r2SCAN with the RPA's correction predicts that cubic AlMn4V3 (space group Im-3m, no. 229) has an average vacancy-set energy with RPA correction of 2.65 eV.
r2SCAN with the RPA's correction predicts that Heusler Pd2TiAl (space group Fm-3m) has an average vacancy-set energy with RPA correction of 1.36 eV.